Simulation summary

When the point defect Bi_Mg in MgZnO2 (Pmc21) (alloy with an ordered atomic arrangement) is calculated with HSE (remark: this charge state isn't settled), the closest bismuth–oxygen distance, charge state +3 is 1.99 Å, the Bi displacement from the ideal lattice site, charge state +3 is 0.13 Å, the closest bismuth–oxygen distance, charge state +2 is 2.10 Å and the Bi displacement from the ideal lattice site, charge state +2 is 0.05 Å.
When Bi on Ge's site in rutile GeO2 (P42/mnm) is calculated with r²SCAN, the closest bismuth–oxygen distance, charge state 0 is 2.10 Å, the Bi displacement from the ideal lattice site, charge state 0 is 0.00 Å, the closest bismuth–oxygen distance, charge state -1 is 2.15 Å and the Bi displacement from the ideal lattice site, charge state -1 is 0.19 Å.
When Bi on Al's site in YAG (Y3Al5O12) (Ia-3d) (on the 16a site with 6 O neighbours at a mean 1.92 Å) is calculated with HSE, the closest bismuth–oxygen distance, charge state +2 is 2.05 Å, the Bi displacement from the ideal lattice site, charge state +2 is 0.00 Å, the closest bismuth–oxygen distance, charge state 0 is 2.25 Å and the Bi displacement from the ideal lattice site, charge state 0 is 0.00 Å.